compound  system  theory  remark  result
aqueous [Ce(C2HO4)(H2O)7]²⁺ ion  capped square antiprismatic, doublet, ligand bound by 2 carboxyl O, protonated at carboxyl O; ligand, in any protonation state: oxalate  ωB97M-V/SMD//B3LYP-D4 with no outer waters  -  Ce charge in Knizia's intrinsic atomic orbital scheme 1.48 e; intrinsic atomic orbital charge on the oxalate ligand -0.62 e; mean IAO partial charge on the H₂O ligands 0.16 e; maximum hydrogen IAO charge 0.439 e; atomic spin population of cerium 1.01
one Cs atom on free-standing monolayer 1T-PtS2 with one S vacancy in the upper face  -  r2SCAN+rVV10  this method missed its lab check  depth of the deepest binding site below the free-atom energy (positive if bound) 3.46 eV; energy at the top of the pass-through barrier, relative to the atom far from the sheet 3.18 eV; adsorption energy at the most stable site relative to bulk Cs, negative if more stable than the bulk -2.69 eV; ΔETS for passing through the sheet (ref. bulk Cs) 3.96 eV
wurtzite CdSe  In_Cd defect, optimal growth conditions for doping, In at 0 eV and Cd at -0.14 eV on a chemical-potential scale where the pure elements are 0  r2SCAN+rVV10 with HSE06 band edges  not checked against measurements  E_form at the VBM (q = +1) -1.25 eV; energy of defect formation with the Fermi level at the gap centre -0.46 eV
wurtzite Zn0.67Mg0.33O with Li on 8.33% of the cation sites and compensating vacancies on 4.17% of the O sites  stress-free, one quasi-random Zn28Mg16Li4O46 cell  r2SCAN+rVV10  not checked against measurements  static dielectric constant perpendicular to c at fixed strain 7.04; static dielectric constant along c at fixed strain 8.13
HfCl4(ads) on bare monoclinic-phase ZrO2(001)  not dissociated, surface concentration 0.93E14 cm-2  r2SCAN+rVV10  partly dissociated, with a bond stretched by over 18%; the surface is metastable, as it has a lower form; a bond of the surface opens  q_ads (Bader, net) -0.14 e; vacuum-level change caused by the adsorbate 0.91 eV
F-43m phase of SiGe with In-for-Ge substitution at 6.25% of the Ge positions (doping level 1.5×10²¹ cm⁻³)  ordered alloy supercell, periodic charge-neutral doping, pristine r2SCAN lattice constants, SOC not included  r2SCAN  not checked against measurements  doping-induced shift of the lowest sublevel of the split valence band edge -0.972 eV; spectral weight carried by the lowest component of the split valence band maximum 9 %; doping-induced shift of the second-lowest sublevel of the split valence band edge 0.257 eV; spectral weight (SW) of the second lowest of the levels split from the top of the valence band 88 %
gaseous WMe3  name: trimethyltungsten  ωB97M-V//ωB97X-D3(BJ)  not checked against measurements  first vertical ionization energy 7.16 eV
GaN(10-10), with one F on each top Ga and one H on each top N  etch step *NH + HBr(g) → Br (on 1 Ga) + *NH-H (HBr splitting its H-Br bond), 0.99 nm² cell  r2SCAN+rVV10  -  N-H distance at the transition state (a bond that the reaction forms) 1.21 Å; scissile Br–H bond length in the transition structure 1.76 Å; lower bound on the wavenumber of the unstable (imaginary) mode at the TS 373 cm-1